Within DFT-r2SCAN, an O atom (bonded to 1 In, 1 Ga and 1 Zn; 3.20 Å from the defect) at an O vacancy holding one H (charge +1; as H on metal; the missing O was bonded to 1 Ga and 3 Zn; nearest metals Ga at 1.7 Å, Zn at 2.0 Å, Zn at 2.3 Å, Zn at 2.6 Å and Ga at 3.8 Å) in low-density a-InGaZnO₄ (ρ = 4.75 g/cm³) (remark: not checked against measurements; a learned potential made the glass; without the cell's charged background, about 0.2 eV higher per unit of positive charge; with the core hole its sign may differ) is found to have an O 1s BE shift (initial state only) vs. mean O BE of the defect-free film of 0.14 eV and an initial-state O 1s core-level binding energy shift relative to the same atom in the defect-free structure of 0.23 eV.
Within transition-state theory on HSE06-D3(BJ)//r2SCAN+rVV10, (ethylcyclopentadienyl)(pyrrolyl)ruthenium adsorbed on a full inhibitor layer of bis(dimethylamino)dimethylsilane (bound by SiMe2(NMe2)2 + H* → SiC4H12N* + C2H7N; 2.1 per nm²) on amorphous SiO₂ film surface with an areal OH density of 4.1/nm² (1.45 nm² cell, gas at 10 Pa) (remark: not checked against measurements; one patch of a glass that a learned potential made; the slab has a lower form; with estimated vibrations) is found to have a log10(equilibrium coverage) of the molecularly adsorbed species at 250 °C, as a fraction of sites and with reactions neglected of -7.9.
Within r2SCAN molecular dynamics, one impact of a neutral 14 eV Ar atom on (0001) plane of graphite (incident at 45° from the normal, on a line that passes 1.90 Å from C at the top and 1.47 Å from C at the top, slab at 0 K, depths below the host's highest atom, negative above it) (remark: one trajectory, not a mean) is found to have a projectile depth in the 1.3 fs snapshot of -3.38 angstrom, a projectile depth in the 9.2 fs snapshot of -2.92 angstrom, a projectile depth in the 17.2 fs snapshot of -2.47 angstrom, a projectile depth in the 25.5 fs snapshot of -2.04 angstrom, a projectile depth in the 34.8 fs snapshot of -1.71 angstrom and a projectile depth in the 39.1 fs snapshot of -1.63 angstrom.
The Hᵢ-Nᵢ complex in hexagonal GaN (charge 0, C1 symmetry, local vibrational mode: the 5th highest of 8) was studied in DFT-r2SCAN, where its harmonic vibrational frequency equals 824 1/cm, its harmonic frequency with the defect's H replaced by D equals 801 1/cm and its harmonic wavenumber after ¹⁴N → ¹⁵N isotopic substitution at the defect N atom equals 802 1/cm.
the gas-phase dissociative electron attachment e⁻ + Htfac → CF3C(OH)CHC(O)CH2 + H⁻ (parent molecule: trifluoroacetylacetone (enol)) was studied in B2GP-PLYP-D3(BJ)//ωB97X-D3(BJ) (remark: not checked against measurements), where its thermochemical threshold Eth(0 K) equals 3.51 eV.
the reaction Sc(CH3NC(CH3)NCH2)(Me-amd)2* → Sc(Me-amd)2* + CH3NC(CH3)NCH2* on Sc/Si-terminated ScSi(010) (axes c < a < b) (Me-amd: N,N'-dimethylacetamidinate) was studied in optB88-vdW//rev-vdW-DF2 (remark: the same calculation in rev-vdW-DF2 missed its lab check; the program warned about an electronic state), where its forward barrier Ea,fwd, referenced to the adsorbed reactant equals 0.73 eV.
Within r2SCAN+rVV10//rev-vdW-DF2, SiHF₃ adspecies on the Si termination of NbSi₂(101̄2) (remark: the same calculation in rev-vdW-DF2 missed its lab check; some starts fell apart, so it may be short-lived) is found to have an adsorption energy, with more negative values meaning stronger binding of -0.26 eV and a ΔEf (vs. HF(g), SiH₄(g), H₂(g)) of -4.41 eV.
A C_O center in monoclinic Ga₂O₃ (charge +3, spin 1/2, on the O site with 3 Ga at a mean 1.91 Å, about C1 symmetry, nucleus: Ga with 5 O at 1.88 to 2.04 Å, 2.48 Å from the atom with the most spin) was studied in r2SCAN on HSE06 geometries (remark: this charge is never the stable one), where its e²qQ/h for ⁶⁹Ga equals 23.7 MHz and its net unpaired spin inside the atomic Voronoi polyhedron equals 0.027 electrons.
an interstitial O2 molecule in amorphous In-Ga-Zn oxide (In:Ga:Zn = 1:3:6) (at a site beside a void where it rests at charge 0 as a triplet O2 molecule, with O bonded to Zn at 2.43 Å, and O bonded to no metal) was studied in HISS (remark: a learned potential made the glass; not checked against measurements, and a related check on crystals missed; one site in one model), where its (0/2-) thermodynamic transition level below the conduction band edge equals 1.17 eV, its (0/1-) thermodynamic transition level below the conduction band edge equals 1.41 eV and its (1-/2-) thermodynamic transition level below the conduction band edge equals 0.93 eV.
Within ωB97X-D3(BJ), the post-reaction complex of the ligand exchange TaCl₅ + Zn(C₂H₅)₂ → Ta(C₂H₅)Cl₄ + Zn(C₂H₅)Cl in the gas phase (singlet) is found to have an entropy minus the summed entropies of the isolated reactants, all at 1 bar and 298 K of -168.0 J/(mol K), a Cl···Zn separation in the shorter of the additional bonds joining the reactants of 2.42 angstrom, a bond order (Mayer) of the shorter extra chlorine–zinc bond joining the two reactants of 0.40, a d(Cl–Zn) of the longer extra bond linking the two reactants of 2.47 angstrom, a bond order (Mayer) of the longer extra chlorine–zinc bond joining the two reactants of 0.34 and a net charge of the first reactant fragment from Hirshfeld population analysis of -0.10 e.
Within harmonic transition-state theory on rev-vdW-DF2, SiFI₃(ads) → SiFI₂(ads) + I(ads) on Si-terminated IrSi(011) (axes b < a < c) (remark: this method missed its lab check on barriers; no saddle, as the path falls straight to the products) is found to have a decadic logarithm of the forward rate coefficient in s⁻¹ at 200 °C of 12.8, a decadic logarithm of the forward rate coefficient in s⁻¹ at 300 °C of 12.7, a decadic logarithm of the forward rate coefficient in s⁻¹ at 400 °C of 12.6, a base-10 logarithm of the per-site reverse rate constant in s⁻¹ at 300 °C and unit coverages of -3.8 and a log10 of the reaction probability per gas-surface collision at 300 °C of 0.0.
Within r2SCAN+rVV10, H-adatom-decorated Re_W in isolated 1L 2H-WSe₂ is found to have a stable charge state at midgap Fermi level of 0.00 e.
The reaction Hf-O + H2 → Hf-H + H-O of one molecule with one Hf-O bond in HfSiO₄ glass (at one 2.1 Å bond picked for a low transition state, with the attacked Hf bonded to 5 O, and the leaving O to 3 Hf at angles of 97° and 108° to the bond) was studied in r2SCAN+rVV10 (remark: barely checked against measurements; a learned potential made the glass; probably about 0.2 eV too low, to judge by coupled cluster on molecules; the search is unsure in glasses with a metal; the attacked bond doesn't fully break), where its energy of the transition state with respect to the separated reactants (free molecule and glass) equals 0.95 eV and its activation energy relative to the molecule's lowest-energy state next to the bond equals 1.01 eV.
Within transition-state theory on rev-vdW-DF2//r2SCAN+rVV10, the reaction toluidine → C7H8N* + H* (by N-H scission; toluidine = p-toluidine) on bare Cu(111) slab (0.88 nm² cell, gas at 10 Pa) (remark: this method missed its lab check on sticking probabilities) is found to have a log10[k(250 °C)/s⁻¹] for the adsorbed precursor state reacting of 0.5.
Randomly distributed C interstitials in W (Im3̄m) (3.0 per 100 lattice sites) was studied in r2SCAN on PBEsol geometries, where its electronic density of states at the Fermi energy, N(EF) equals 0.45 states/(eV atom).
an O vacancy in a stack of amorphous Al2O3 between W(110) electrodes (8.4 Å from the electrode's outer plane at interface 2, in the amorphous Al2O3, at a site bonded to 3 Al, 8.8×10¹³ per cm²) was studied in LAK (remark: one site in one model; another charge is nearly as low), where its charge state adopted at the electrode's Fermi energy equals 2 e.
The band of the Si-N stretch of NH bonded to Mo and Si (mixed with the Mo-N stretch of NH bonded to Mo and Si; motion of the slab's own bonds; one mode per cell) at the reacting site after the step N-H* + MoO2Cl2 → N-MoO2Cl* + HCl on Si(100)-(2×1) surface made up of H–Si–Si–NH₂ dimers with all NH₂ groups on one side of the row (1.2 nm² cell) was studied in DFT-PBEsol (remark: not checked against measurements; the product may have lower forms; rough, from few k-points), where its in-plane IR intensity per cell (x + y) equals 2.7 km/mol.
oxygen vacancy near the a-SiO₂/a-InGaZnO₄ interface (6.4 Å into the amorphous InGaZnO4 from interface 1, total charge 0, reaction: the O vacancy + H2 → 2 H on its cations) was studied in RPBE + transition-state theory with a kT/h prefactor (remark: one path at one site in one model; may include a change elsewhere in the stack; the reactants have a lower arrangement; not checked against measurements), where its common logarithm of the forward rate coefficient in s⁻¹, with zero-point correction, at 125 °C equals 10.8 and its common logarithm of the forward rate coefficient in s⁻¹, with zero-point correction, at 400 °C equals 11.9.
gaseous ZnH(SiMe3) (name: hydrido(trimethylsilyl)zinc) was studied in ωB97M-V//ωB97X-D3(BJ), where its cation relaxation energy (E_relaxed − E_neutral geometry) equals -0.57 eV.
Within r2SCAN+rVV10, tetragonal (P42/nmc) Hf0.5Zr0.5O2 with C on 3.12% of the cation sites (stress-free, one quasi-random Zr16Hf15CO64 cell) (remark: the tetragonal cell is distorted, and is tetragonal only on average) is found to have an average dynamical charge of C, Born (transverse) of 2.66 e, an average dynamical charge of Hf, Born (transverse) of 5.26 e, an average dynamical charge of Zr, Born (transverse) of 5.34 e and an average dynamical charge of O, Born (transverse) of -2.61 e.
Within ωB97M-V/SMD//B3LYP-D4, the first TS in the Hf-O bond-breaking reaction of HF₂⁻(aq) with the HfO₂ model cluster Hf(OH)₃-OHf(OH)₃ (no further explicit waters, etchant at 1 mol/L, a path on which the metal first binds the new group; at this point: Hf-F forms and H transfer) is found to have a WBI of the Hf–O bond to the leaving group of 0.89, an IAO-derived charge of the hafnium center of 1.82 e, an IAO-derived partial atomic charge on the O being displaced of -0.87 e and a Wiberg bond order (WBO) of the forming hafnium–fluorine bond of 0.06.
Within DFT-r2SCAN, As-doped 3C-SiC (F-43m) with 3.12% of the C sites substituted (1.5×10²¹ cm⁻³) (periodic array of neutral dopants, at the undoped r2SCAN lattice, no spin-orbit coupling) (remark: the same calculation in HSE06 missed its lab check) is found to have a m*_opt (undoped host, rigid bands, same electron concentration) of 0.372 m_0 and an unscreened ħω_p (undoped host, rigid bands, same electron concentration) of 2.37 eV.
Within ωB97M-V/SMD//B3LYP-D4, the first intermediate in the aqueous cleavage of the Si-O bond of SiF3-OB(OH)2 (a cluster model of borosilicate glass) by HF with H3O⁺ (3 further explicit waters, etchant at 1 mol/L, its parts already together, associative path; at this point: adduct) is found to have a WBI of the Si–O bond to the leaving group of 0.65, an IAO-derived charge of the silicon center of 2.07 e and an IAO-derived partial atomic charge on the O being displaced of -0.86 e.
Within transition-state theory on r2SCAN+rVV10, the reaction Mo(C6H6)* + H2 → Mo(H2)* + C6H6 (with the co-reactant's H-H bond parted) on amorphous Si3N4 with 4.3 NH2 and 4.3 NH per nm², carrying the product of Mo(C6H6)2 → Mo(C6H6)* + C6H6 (1.16 nm² cell, gas at 10 Pa) (remark: not checked against measurements; a higher saddle may lie on the way; a lower path may exist; a structure isn't fully relaxed; includes a rearrangement of the surface; its edge-sharing tetrahedra may be unusually reactive; its electronic state is in doubt; one patch of a glass that a learned potential made; the adsorbed molecule has a nearly broken bond; the precursor's own reaction is doubtful; the products lie above the transition state; the saddle may be that of another motion; the slab has a lower form; with estimated vibrations) is found to have a log10(ν / s⁻¹) of the reaction out of the adsorbed state at 250 °C of 12.7 and a log10[k(250 °C)/s⁻¹] for the adsorbed precursor state reacting of -7.4.
An Al_Ti center in rutile (TiO₂) (charge 0, spin 1/2, about C1 symmetry, nucleus: O with 1 Al at 1.95 Å and 2 Ti at 2.16 to 2.17 Å, with the most spin) was studied in PBEsol on HSE06 geometries, where its isotropic ¹⁷O hyperfine constant A_iso equals -22.0 MHz, its anisotropic part b of the ¹⁷O hyperfine interaction (A∥ = a_iso + 2b) equals -80.3 MHz, its ¹⁷O quadrupolar coupling constant CQ equals -7.32 MHz and its net unpaired spin inside the atomic Voronoi polyhedron equals 0.554 electrons.
Within RPBE, CSL Σ3 asymmetric tilt grain boundary (11 11 1̄)/(115), common axis [11̄0], in fcc rhodium (remark: not checked against measurements; the cut leaves faces that lie above the crystal's plain ones) is found to have a work of separation (W_sep) of 3.74 J/m².
Within HSE06 on r2SCAN+rVV10 geometries, wurtzite Al0.75Sc0.25N with La on 8.33% of the cation sites (stress-free, one quasi-random Al32Sc12La4N48 cell, lowest unconstrained path found for polarization reversal in 48 formula units) is found to have a calculated bandgap (at the transition state) of 3.54 eV.
An F atom (in HF, which has no bond to the surface; bonded to H; donating an H bond to F) of reacted XeF2 (split into Xe (with no bond to the surface), HF (with H from the slab, with no bond to the surface) and F (on Si)) on 4H-SiC(0001) with a full monolayer of hydrogen atop the surface silicon atoms (coverage 1.02 per nm²) was studied in r2SCAN on r2SCAN+rVV10 geometries (remark: other products may be lower), where its ground-state partial charge on F from Bader analysis equals -0.79 e, its atoms-in-molecules (AIM) charge on F with the core vacancy present and its charge counted equals -0.09 e and its Bader electrons gained by the adsorbate upon core-hole creation (overestimates the charge transfer) equals 0.07.
P-doped 4H-SiC (P6₃mc, 1.56% of C sites substituted, 7.6×10²⁰ cm⁻³) (periodic array of neutral dopants, site beside 4 Si (hexagonal), at the undoped r2SCAN lattice, site symmetry 3m, no spin-orbit coupling) was studied in DFT-r2SCAN (remark: the same calculation in HSE06 missed its lab check; another form is close in energy, and other methods may prefer it), where its EF relative to the VB edge equals 2.828 eV, its optical effective mass of electrons m*_opt equals 0.421 m_0 and its Drude plasma frequency equals 1.57 eV.
the reaction RhCl3* + AlI2* → AlClI2* + RhCl2* on Al/Rh-terminated RhAl(110) was studied in optB88-vdW//rev-vdW-DF2 (remark: this method puts whole depositions too far uphill; a pose with a barely broken bond is lower), where its reaction energy at infinite separation of the adsorbed species equals -1.00 eV.
Within harmonic transition-state theory on r2SCAN+rVV10//rev-vdW-DF2, the reaction Ru(cyclo[C(CHCH3)CHCHCHCH])(dmpd)* → Ru(dmpd)* + cyclo[C(CHCH3)CHCHCHCH]* on Ru(0001) (dmpd: 2,4-dimethylpentadienyl) (remark: the same calculation in rev-vdW-DF2 missed its lab check on barriers; the barrier may be far too high, as the path may not begin at the reactant's lowest pose) is found to have a decadic logarithm of the forward rate coefficient in s⁻¹ at 200 °C of 3.0, a decadic logarithm of the forward rate coefficient in s⁻¹ at 300 °C of 4.7, a decadic logarithm of the forward rate coefficient in s⁻¹ at 400 °C of 6.0 and a base-10 logarithm of the per-site reverse rate constant in s⁻¹ at 300 °C and unit coverages of 0.8.
Within detailed balance with unit sticking on optB88-vdW//rev-vdW-DF2, AlH2I adsorbed on Mo(110) (remark: the same calculation in rev-vdW-DF2 missed its lab check on binding energies; a bond is so stretched that an adsorbate may be little more than its pieces) is found to have a log10 k_des (s⁻¹) at 200 °C of -21.1, a log10 k_des (s⁻¹) at 300 °C of -14.5 and a log10 k_des (s⁻¹) at 400 °C of -10.0.